Task: estimate the GLLB-SC result for hexagonal CdS (space group P63mc) (+0.5% biaxial strain parallel to (10-10)).
Answer: m_e* 0.17 m₀
In the lab, unstrained CdS (phase not stated) shows an electron mass of 0.21 m_e (weighted average over directions).

Q: What does LDA give for monoclinic Ga3In2B3N8 (space group Pm) (remark: doubtful: it includes the strain energy of another functional's geometry)?
A: The enthalpy of formation is -0.5 eV/atom.

Q: What does r2SCAN give for orthorhombic ordered Zr0.25Ti0.75O2 (space group C222) (remark: doubtful: it includes the strain energy of another functional's geometry)?
A: The enthalpy of formation is -3.4 eV/atom.

Task: estimate the PET-OMat-S (machine-learned potential) result for HfTiVN3 (space group I4mm) (+1.2% biaxial strain in the (001) plane).
Answer: volume per atom 10 Å³ per atom